Ag3Br (I4/mmm) by r²SCAN, for the best-conducting or the mean polarisation -> energy ħω_pl of the lowest plasma resonance (highest-conductivity or mean polarisation) 1.76 eV